DFT results

- Ge(111) covered by 1 ML Cl (one per top Ge atom), etch step Cl2(g) → Cl (near the surface, with no covalent bond to it) + Cl (on its neighbour Ge), with the surface's Ge-Ge parted (the first reaction of Cl2 near the Ge-Ge back bond of (*Ge)3GeCl), simulation cell with a 1.25 nm² cross-section parallel to the surface: rev-vdW-DF2//r²SCAN+rVV10 (remark: not checked against measurements; its electronic state is in doubt) reaction energy with the separated reactants as the zero of energy 0.97 eV
- amorphous MoO3, OH coverage 4.1 nm⁻² (native MoOx model), reaction O-H* + HfCl4 → O-HfCl3* + HCl at a full inhibitor layer of (dimethylamino)trimethylsilane (bound by SiMe3(NMe2) + H* → SiC3H9* + C2H7N; 2.7 per nm²), less one molecule per cell,, cell footprint 1.46 nm²: HSE06-D3(BJ)//r²SCAN+rVV10 (remark: not checked against measurements; a surface atom is drawn up, over an unknown barrier; one patch of a glass that a learned potential made) energy change of reaction from isolated reactants to adsorbed products -0.38 eV, ΔE, separated reactants → separated products -0.05 eV
- amorphous Si3N4 with 4.3 NH2 and 4.3 NH per 100 Å² of surface, reaction N-H* + SiH(NMe2)3 → N-SiH(NMe2)2* + HNMe2 (SiH(NMe2)3 = tris(dimethylamino)silane), cell footprint 1.16 nm²: rev-vdW-DF2//r²SCAN+rVV10 (remark: not checked against measurements; its edge-sharing tetrahedra may be unusually reactive; one patch of a glass that a learned potential made; the slab has a lower form) energy change of reaction from isolated reactants to adsorbed products -0.77 eV, ΔE, separated reactants → separated products -0.65 eV, E_des of the gaseous product 0.13 eV
- reaction Ru(CH3)Cp(CO)2* + O* → Ru(CH3)Cp(CO)* + CO2* on Ru(0001): optB88-vdW//rev-vdW-DF2 (remark: this method puts whole depositions too far uphill) reaction energy at infinite separation of the adsorbed species 0.92 eV
- methylated a-SiO2 (SiOCH model) with 2.8 Si-CH3 and 1.4 OH per nm², reaction [C2H3O2]* + MoO2Cl2 → Cl* + [C2H3O2]MoO2Cl at a full inhibitor layer of acetic acid (bound by AcOH + OH* → C2H3O2* + H2O; 0.7 per nm²), cell footprint 1.45 nm²: ωB97M-V//r²SCAN+rVV10 (remark: not checked against measurements; one patch of a glass that a learned potential made; the slab may have a lower form) energy change of reaction from isolated reactants to adsorbed products -0.43 eV, ΔE, separated reactants → separated products 0.29 eV
- elementary step CHCHCHCHCHO* + O* → CHCHCHCCHO* + OH* on Ir(111): r²SCAN+rVV10//rev-vdW-DF2 (remark: not checked against measurements) reaction energy at infinite separation of the adsorbed species 0.04 eV
- scission of surface-bound CHCCHCHC into surface-bound CCHCHC and CH on the Al termination of θ-CuAl2(001): r²SCAN+rVV10//rev-vdW-DF2 (remark: not checked against measurements) reaction energy at infinite separation of the adsorbed species 0.50 eV
- hydroxylated monoclinic HfO2(-111), with 2.3 terminal OH and 2.3 bridging OH per nm², reaction O-Hf(NEtMe)3* + O → O-Hf(NEtMe)2(NMeCHMe)* + OH (hydrogen abstraction by a radical; following O-H* + Hf(NEtMe)4 → O-Hf(NEtMe)3* + HNEtMe; the grafted Hf is bonded to two O of the surface), 1.31 nm² cell: rev-vdW-DF2//r²SCAN+rVV10 (remark: not checked against measurements) energy of reaction between isolated reactants and isolated products -0.79 eV, overall reaction energy at the best site found, separated reactants to separated products -0.86 eV
- hydrogenated amorphous silicon carbon nitride (SiCN:H) with 39 at.% H (model composition Si36N22C28H54), reaction Si-N + H2 → Si-H + H-N of one molecule with one Si-N bond, single site selected for low TS energy: bond length 1.75 Å, attacked Si bound to 2 N and 2 C, leaving N bound to 1 H and 2 Si at 108° and 115° to the breaking bond: PBE0-D3(BJ) on r²SCAN+rVV10 geometries (remark: the same calculation in r2SCAN+rVV10 missed its lab check on reaction energies; the glass is a bond-switching model; the attacked bond doesn't fully break) ΔE_rxn (vs. free molecule + empty glass, negative = favourable) 0.65 eV
- surface reaction CH3N(CH3)CH2C(CH3)O_ads → CH3CCH2N(CH3)CH3_ads + O_ads on NiAl(110), Al/Ni termination: optB88-vdW//rev-vdW-DF2 (remark: not checked against measurements) reaction energy at infinite separation of the adsorbed species -0.25 eV
- borophosphosilicate glass with three B and two P to 14 Si (modelled as Si28B6P4O75), reaction P=O + HF → P(F)-OH of one molecule with one P=O bond, at one 1.45 Å bond picked as typical, with the attacked P bonded to O at 1.45, O at 1.54, O at 1.57 and O at 1.60 Å, and the double bond's O to 1 P: r²SCAN on r²SCAN+rVV10 geometries (remark: the same calculation in r2SCAN+rVV10 missed its lab check on reaction energies; the glass is a bond-switching model) ΔE_rxn (vs. free molecule + empty glass, negative = favourable) -0.06 eV
- bare CoSi2(111), ending in a Si-Co-Si trilayer, etch step XeF2(g) → F (on 1 Si) + XeF (on 1 Si) (XeF2 breaking its Xe-F bond), 1.10 nm² cell: rev-vdW-DF2//r²SCAN+rVV10 (remark: not checked against measurements) reaction energy with the separated reactants as the zero of energy -2.70 eV
- reaction TiCp2* + H* → Ti(Cp)* + CpH* on Al-terminated Al3Ti(110): RPBE//rev-vdW-DF2 (remark: this method puts whole depositions too far uphill; a bond is so stretched that an adsorbate may be little more than its pieces) reaction energy at infinite separation of the adsorbed species -0.72 eV
- reaction Mo((CH3)3CN)2(NH)* → Mo((CH3)3CN)2* + NH* on Mo/N-terminated β-Mo2N(001): rev-vdW-DF2 (remark: this method puts whole depositions too far uphill; the program warned about an electronic state) reaction energy at infinite separation of the adsorbed species -0.40 eV
- H loss from BH2OCH(CH2N(CH3)2)(CH3)* to give BHOCH(CH2N(CH3)2)(CH3)* + H* on the Cu(111) facet: optB88-vdW//rev-vdW-DF2 (remark: not checked against measurements) reaction energy at infinite separation of the adsorbed species 0.06 eV
- reaction SiHOC(CH3)(CHC(CH3)(O))* → SiOC(CH3)(CHC(CH3)(O))* + H* on Ni/Si-terminated NiSi(010) (axes b < a < c): optB88-vdW//rev-vdW-DF2 (remark: not checked against measurements) reaction energy at infinite separation of the adsorbed species -0.22 eV
- bare tungsten(110), reaction HfCp(NMe2)3 → C11H22HfN3* + H* (by C-H scission; HfCp(NMe2)3 = (cyclopentadienyl)tris(dimethylamido)hafnium) at a full inhibitor layer of 1-hexyne (bound by BuCCH → C6H9* + ½ H2; 5.4 per nm²), less one molecule per cell,, cell footprint 1.48 nm²: optB88-vdW//r²SCAN+rVV10 (remark: not checked against measurements; a product has no bond to the surface, and might desorb) energy change of reaction from isolated reactants to adsorbed products 0.11 eV
- the reaction CH3C(CH)O* → CH3CCH* + O* on Al/Co-terminated CoAl(110): r²SCAN+rVV10//rev-vdW-DF2 (remark: not checked against measurements; the slab's lower magnetic state isn't used) reaction energy at infinite separation of the adsorbed species -1.38 eV
- bare Co(0001), reaction MoO2Br2 → MoOBr2* + O*, 0.84 nm² cell: r²SCAN+rVV10 (remark: not checked against measurements) energy of the adsorbed products relative to the separated reactants, with surface annealing -2.50 eV
- dissociation step *Co(CO)2(NO) → *Co(CO)(NO) + *CO on the (100) facet of CoSi terminated by both Co and Si: r²SCAN+rVV10//rev-vdW-DF2 (remark: this method puts whole depositions too far uphill; the slab's lower magnetic state isn't used) reaction energy at infinite separation of the adsorbed species -0.61 eV
- reaction Rh(MeCp)* + O* → Rh(cyclo[C(CH2)CHCHCHCH])* + OH* on Rh(211): r²SCAN+rVV10//rev-vdW-DF2 (remark: this method puts whole depositions too far uphill; the slab's lower magnetic state isn't used) reaction energy at infinite separation of the adsorbed species -0.59 eV
- OH-terminated amorphous Al2O3 (7.2 OH nm⁻²), reaction O-[C4H12NSi]* + WF6 → O-WF5* + [C4H12NSi]F at a full inhibitor layer of bis(dimethylamino)dimethylsilane (bound by SiMe2(NMe2)2 + H* → SiC4H12N* + C2H7N; 1.8 per nm²), cell footprint 1.11 nm²: HSE06-D3(BJ)//r²SCAN+rVV10 (remark: not checked against measurements; one patch of a glass that a learned potential made; the slab has a lower form) energy change of reaction from isolated reactants to adsorbed products -1.23 eV, ΔE, separated reactants → separated products -0.64 eV
- CH2OH* → CH2* + OH* on Si-terminated PtSi(011) (b < a < c): RPBE//rev-vdW-DF2 (remark: not checked against measurements) reaction energy at infinite separation of the adsorbed species -0.94 eV
- the reaction SiI3* → SiI2* + I* on Si-terminated ZrSi2(021) (axes c < a < b): rev-vdW-DF2 (remark: not checked against measurements) reaction energy at infinite separation of the adsorbed species -0.94 eV